Computed values

[harmonic transition-state theory on r²SCAN+rVV10//rev-vdW-DF2] the reaction HI* → H* + I* on Mo(110) precovered with 1.7 PhEt per nm², 1.75 nm² cell, PhEt: ethylbenzene (remark: the same calculation in rev-vdW-DF2 missed its lab check on clean surfaces' barriers; the search may have missed a lower arrangement of the layer; any barrier to entering the layer is left out; the saddle is mainly another motion than the bond's breaking): decadic logarithm of the reactive sticking coefficient at 300 °C in the absence of blocking by the layer = 0.0
[harmonic transition-state theory on r²SCAN+rVV10//rev-vdW-DF2] dissociation of adsorbed (CH3)2NNH2 to adsorbed N(CH3)2 and NH2 on the Ru(0001) surface with C2H5 preadsorbed at a coverage of 4.9 nm⁻², slab cell with a surface area of 1.02 nm² (remark: the same calculation in rev-vdW-DF2 missed its lab check on clean surfaces' barriers; the layer has a lower arrangement that the search missed; the barrier may be too high, as the path starts above the reactants' lowest state; the search may have missed a lower arrangement of the layer; any barrier to entering the layer is left out; may be too fast, as any rise to the separated fragments isn't counted): decadic logarithm of the reactive sticking coefficient at 300 °C in the absence of blocking by the layer = -3.2